Computed values

BaNi3Se4 in I-42m
functional: DFT (r2SCAN)
formation energy from the elements: -0.67 eV/atom

gamma-In2Se3 in P61
functional: r2SCAN+rVV10
formation energy from the elements: -0.67 eV/atom
experimental value: In2Se3 (hexagonal): formation enthalpy = -343 kJ/mol

FeGa2Te5 in No. 14
functional: r2SCAN+rVV10
formation energy from the elements: -0.23 eV/atom

VCoPd in No. 107
functional: DFT (r2SCAN)
formation energy from the elements: -0.09 eV/atom

Sr2Mg3O5 in No. 71
functional: DFT (r2SCAN)
formation energy from the elements: -2.85 eV/atom

BaPoO3 in Imma
functional: r2SCANh
formation energy from the elements: -1.93 eV/atom

LuOsPd in No. 1
functional: DFT (r2SCAN)
formation energy from the elements: -0.62 eV/atom

MgMo3O6 in Cm
functional: DFT (r2SCAN)
formation energy from the elements: -2.04 eV/atom

Pd5C3Bi in C2
functional: DFT (r2SCAN)
formation energy from the elements: -0.09 eV/atom

CuInSnGeAs4 in No. 82
functional: DFT (r2SCAN)
formation energy from the elements: -0.16 eV/atom

La3Nb2Ge2 in No. 51
functional: DFT (r2SCAN)
formation energy from the elements: -0.48 eV/atom

Zn5CN2 in I-4m2
functional: r2SCAN+rVV10
formation energy from the elements: -0.04 eV/atom

CsKFe2VO5(PO4) in No. 12
functional: r2SCAN+U
formation energy from the elements: -2.21 eV/atom

Sc2VON2 in No. 11, no spin
functional: DFT (r2SCAN)
formation energy from the elements: -2.26 eV/atom

La2In3N5 in No. 31
functional: DFT (r2SCAN)
formation energy from the elements: -0.67 eV/atom

MgMnScO4 in No. 8
functional: r2SCAN+U
formation energy from the elements: -2.97 eV/atom